ordered MoSe1.5Te0.5 (P3m1, no. 156) (+1.6% biaxial strain in (0001), no Poisson relaxation) was studied in PBE+D3(BJ) (remark: without LO-TO splitting), where its highest Γ-point phonon frequency equals 337 1/cm.
RuNbO4 (Cmmm, no. 65) (at 15 GPa) was studied in LAK (remark: doubtful), where its highest spin moment of any atom equals 0.841 μ_B.